gaseous Mo(NtBu)2Me2⁺, doublet, cation of: bis(tert-butylimido)dimethylmolybdenum by ωB97X-D3(BJ) -> r(Mo-N) (center to ligand) 1.736 Å, r(Mo-C) (center to ligand) 2.079 Å, C–Mo–C angle 118 °, angle between the Mo–C and Mo–N bonds 109 °, N–Mo–N angle 101 °
solid Sn(iPr-amd)2, molecular crystal, space group Pbca, 8 formula units per primitive cell by r2SCAN+rVV10//rev-vdW-DF2 (remark: the same calculation in rev-vdW-DF2 missed its lab check on differences between like compounds; melting and decomposition are ignored) -> base-10 logarithm of the vapor pressure in Pa at 25 °C -5.2, base-10 logarithm of the vapor pressure in Pa at 100 °C -0.7, base-10 logarithm of the vapor pressure in Pa at 150 °C 1.4, base-10 logarithm of the vapor pressure in Pa at 200 °C 3.1, sublimation temperature at 1 Torr vapor pressure 444 K
Nb (Im-3m), Te<sub>Nb</sub> defect by RPBE + defect scattering theory -> dilute-limit defect resistivity per at.% 5.84 μΩ cm per at.%
hydroxylated m-HfO<sub>2</sub>(-111) with 2.3 terminal and 2.3 bridging OH groups per nm², band of the Hf-Cl stretch of Cl bonded to Hf (mixed with the skeletal bend at Hf bonded to three Cl and three O; skeletal bend at Hf bonded to Cl and six O; one mode per cell) at the reacting site before the step O-HfCl3* + H2O → O-HfCl2(OH)* + HCl (earlier: HfCl4 binds at O-H and loses Cl as HCl), 1.3 nm² cell by PBEsol (remark: not checked against measurements; less sure, as it couples to atoms that were held; rough, from few k-points) -> integrated IR absorption intensity per cell, summed over both in-plane polarisations 37 km/mol